Computed values

compound	functional	remark	log stability constant (log₁₀ K) at 25 °C
anation of aqueous [PbCl2(H2O)] by Cl⁻ to give [PbCl3]⁻ and H2O	PBE0-D3(BJ)/SMD//B3LYP-D4 with no outer waters	the same calculation in ωB97M-V/SMD missed its lab check; the method's mean absolute error on like measurements is 8.8 log units	7.5